W substituting for Ti in TiNbAlC [P-3m1] (1 in 8) was studied in vdW-DF2, where its D(E) averaged from about 0.4 eV below to about 0.4 eV above EF equals 0.378 states/eV per atom.